First-principles data

formula; symmetry; theory; remark; result
TiGaSi; Cmcm; DFT-r2SCAN; -; maximum first-shell bond length around gallium 3.167 Å
Sc4GaN5; Immm; DFT-PBEsol; doubtful; "average electronic part of the relative permittivity 10.97; directionally averaged long-wavelength refractive index 3.313"